First-principles data

crystal	symmetry	functional	volume [A^3/atom]
cubic NaAuSe	F-43m	r²SCAN	22.2